Computed values

Within HISS, an N vacancy with added H near the interface of pseudomorphic Al0.25Ga0.75N on GaN(0001) (in the GaN, 1.6 Å away from interface 1 with Al$_{0.25}$Ga$_{0.75}$N, gallium face (0001)) (remark: one site in one model; shallow levels aren't counted; the passivant doesn't stay bonded at the defect) is found to have a stable charge state at the VBM of GaN of 2 e and a thermodynamically stable charge state at E$_{F}$ = E$_{CBM}$ in GaN of 0.00 e.

Within DFT-HSE06, an O vacancy near the interface of Al2O3 on GaN(0001) (3.1 Å into the amorphous Al2O3 from interface 1, the Ga face, (0001), of GaN against Al2O3, at a site bonded to 3 Al) (remark: one site in one model; shallow levels aren't counted; a lower structure may be missing) is found to have a stable charge state at the VBM of GaN of 2 e and a thermodynamically stable charge state at E$_{F}$ = E$_{CBM}$ in GaN of 0.00 e.